DFT results

We ran r²SCAN+U shifted to the HSE06 gap on ZnNi2O4 (I41/amd) and found that its calculated excess of the optical onset over the energy gap is 0.36 eV, its E$_{onset}$ (direct absorption, α = 10/μm) is 2.12 eV, its direct-transition absorption coefficient α(589 nm) is 8.5 per μm and its maximum theoretical PV efficiency for a 0.5-micrometer-thick absorber (direct absorption only) is 17.9 %.